Computed values

Within r2SCAN, CaPtGaSn intermetallic [#12] is found to have an unscreened free-electron (Drude) plasma energy of 4.53 eV, a minimum unscreened plasma energy over polarizations of 3.98 eV, a lowest plasmon frequency of 13.51 eV, an opaque-surface solar absorptance α_sol of 43 %, a luminous transmittance T_lum for a 10 nm thin film of 27 % and a hyperbolic window width of 0.00 eV.
Within r2SCAN, Ba2Cu2Sn intermetallic [#15] is found to have a minimum Cu–Cu interatomic distance of 2.54 Å, a NN Cu–Sn separation of 2.84 Å and a NN Ba–Cu separation of 3.29 Å.
Ta5Ge3B [#193] was studied in r2SCAN, where its real part ε_1 of the complex permittivity for 633 nm light equals 0.10 and its ε″(633 nm) equals 23.
Tl2UBr2Cl4 [#12] was studied in r²SCAN+U shifted to the HSE06 gap, where its long-wavelength refractive index equals 1.87, its electronic contribution to the dielectric constant equals 3.50, its refractive index at 589 nm equals 1.91, its optical birefringence (λ → ∞) equals 0.026, its Δn(589 nm) equals 0.028 and its Abbe number V_d equals 29.
Cs3Bi(AsO4)2 [#164] was studied in r2SCAN, where its average Bader volume of Cs equals 34.3 Å^3, its average Bader volume of Bi equals 17.4 Å^3, its average Bader volume of As equals 7.7 Å^3 and its average Bader volume of O equals 17.5 Å^3.
Within r²SCAN+rVV10, GdPtBi intermetallic [#216] is found to have a Gd 5d partial density of states at the Fermi level per eV per Gd atom of 0.016, a Gd 4f partial density of states at the Fermi level per eV per Gd atom of 0.001, a Pt 5d partial density of states at the Fermi level per eV per Pt atom of 0.001, a Bi 6s partial density of states at the Fermi level per eV per Bi atom of 0.00 and a Bi 6p partial density of states at the Fermi level per eV per Bi atom of 0.005.
Within r2SCAN, platinum telluride (Pt8Te) [#139] is found to have a minimum Pt–Pt interatomic distance of 2.79 Å and a NN Pt–Te separation of 2.84 Å.
Within r2SCAN, vanadium cobalt arsenide (VCoAs) [#62] is found to have an average Bader volume of V of 10.3 Å^3, an average Bader volume of Co of 11.7 Å^3 and an average Bader volume of As of 16.6 Å^3.
Within r2SCAN, Cu2PtS4 [Imma] is found to have an average Bader volume of Cu of 12.0 Å^3, an average Bader volume of Pt of 15.4 Å^3 and an average Bader volume of S of 20.2 Å^3.
Eu2Pb intermetallic [#62] was studied in r2SCAN, where its Pb 6p electron count per atom (filled states) equals 3.0 and its E_F-referenced center of mass of the occupied Pb 6p partial DOS equals -1.61 eV.
calcium iron neptunium oxide (CaFe2NpO6) [#1] was studied in HSE06, where its size of the largest magnetic moment inside any iron atomic sphere equals 3.94 μB, its size of the largest magnetic moment inside any neptunium atomic sphere equals 1.73 μB and its size of the largest magnetic moment inside any oxygen atomic sphere equals 0.14 μB.
Within r2SCAN, Y4Ni3Rh intermetallic [#25] is found to have a real part ε_1 of the complex permittivity for 633 nm light of -5.3 and an ε″(633 nm) of 22.